DFT results

* SrAl2TiO6 (space group Imm2), biaxial ε_∥ = -3%, (010) plane: DFT (PBE) longest Sr–neighbour distance in the first coordination sphere 2.446 angstrom, out-of-plane strain ε_⊥ for the (010) orientation 3.657 %
* Sr2Cu3O5 (space group Immm), biaxial ε_∥ = -2%, (100) plane: DFT (PBEsol) longest Sr–neighbour distance in the first coordination sphere 2.704 angstrom, out-of-plane strain ε_⊥ for the (100) orientation 1.967 %
* KSrVO4 (space group Pnma): DFT (PBE) longest Sr–neighbour distance in the first coordination sphere 2.740 angstrom
* BaSrCoNiO5 (space group Pmmm): DFT (PBE) longest Sr–neighbour distance in the first coordination sphere 2.789 angstrom
* Sr2HfRuO6 (space group C2/m), biaxial ε_∥ = +1.5%, (001) plane: DFT (r2SCAN) longest Sr–neighbour distance in the first coordination sphere 3.091 angstrom, out-of-plane strain ε_⊥ for the (001) orientation -1.530 %
* SrCu2O3 (space group Cmmm), biaxial ε_∥ = -3.6%, (010) plane: DFT (r2SCAN) longest Sr–neighbour distance in the first coordination sphere 2.641 angstrom, out-of-plane strain ε_⊥ for the (010) orientation 2.421 %
* Sr2ZrO4 (space group Pbam), biaxial ε_∥ = +0.5%, (010) plane: DFT (PBE) longest Sr–neighbour distance in the first coordination sphere 2.962 angstrom, out-of-plane strain ε_⊥ for the (010) orientation -0.521 %
* SrAl6ZrO12 (space group C2), biaxial ε_∥ = -2%, (100) plane: DFT (PBE) longest Sr–neighbour distance in the first coordination sphere 2.392 angstrom, out-of-plane strain ε_⊥ for the (100) orientation 1.065 %
* strontium stannate (space group Imma), biaxial ε_∥ = -4.5%, (001) plane: DFT (PBEsol) longest Sr–neighbour distance in the first coordination sphere 2.545 angstrom, out-of-plane strain ε_⊥ for the (001) orientation 3.110 %
* Ba3SrSn4O12 (space group Pmm2), +2.4% uniaxial strain along [100]: DFT (PBEsol) longest Sr–neighbour distance in the first coordination sphere 3.198 angstrom, mean strain normal to the load axis -0.535 %
* Sr5Sb3O12 (space group P-1), under uniaxial strain of +0.8% in the [010] direction: DFT (PBE) longest Sr–neighbour distance in the first coordination sphere 3.099 angstrom, mean strain normal to the load axis -0.240 %
* SrBi (space group Cmcm), at 1.5 GPa: DFT (PBEsol) longest Sr–neighbour distance in the first coordination sphere 3.962 angstrom, (V − V_0)/V_0 -4.195 %
* SrGa2As2 (space group P21/c), biaxial ε_∥ = -3%, (001) plane: DFT (PBEsol) longest Sr–neighbour distance in the first coordination sphere 3.922 angstrom, out-of-plane strain ε_⊥ for the (001) orientation 2.619 %
* strontium titanate (space group Amm2): DFT (PBE) longest Sr–neighbour distance in the first coordination sphere 2.928 angstrom
* Ba2SrTi3O9 (space group Cmmm): DFT (r2SCAN) longest Sr–neighbour distance in the first coordination sphere 2.809 angstrom
* Sr2SnZrO6 (space group Amm2): DFT (PBE) longest Sr–neighbour distance in the first coordination sphere 2.999 angstrom
* Sr2ZrTiO6 (space group Amm2): DFT (PBEsol) longest Sr–neighbour distance in the first coordination sphere 3.182 angstrom
* SrPb (space group Cmcm), under uniaxial strain of +1% in the [100] direction: DFT (PBEsol) longest Sr–neighbour distance in the first coordination sphere 3.985 angstrom, mean strain normal to the load axis -0.237 %
* SrPbTi2O6 (space group Pmm2), biaxial ε_∥ = -2.25%, (010) plane: DFT (PBEsol) longest Sr–neighbour distance in the first coordination sphere 2.856 angstrom, out-of-plane strain ε_⊥ for the (010) orientation 1.524 %
* SrHfCu8Ge2 (space group Cmmm), -0.8% biaxial strain in the (010) plane: DFT (PBEsol) longest Sr–neighbour distance in the first coordination sphere 2.877 angstrom, out-of-plane strain ε_⊥ for the (010) orientation 0.700 %
* SrZrO3 (space group Cmcm): DFT (PBEsol) longest Sr–neighbour distance in the first coordination sphere 3.129 angstrom
* Sr3CdFe2O6 (space group C2/m), biaxial ε_∥ = +1.6%, (100) plane: DFT (PBE) longest Sr–neighbour distance in the first coordination sphere 2.791 angstrom, out-of-plane strain ε_⊥ for the (100) orientation -1.239 %
* BaSrTi2O6 (space group Cm), +1% uniaxial strain along [100]: DFT (PBEsol) longest Sr–neighbour distance in the first coordination sphere 2.978 angstrom
* Sr2PbTiO6 (space group P4mm), +4.5% shear strain between [110] and [001]: DFT (PBE) (remark: doubtful: the result may have an error that comes from the set-up or the analysis) longest Sr–neighbour distance in the first coordination sphere 2.965 angstrom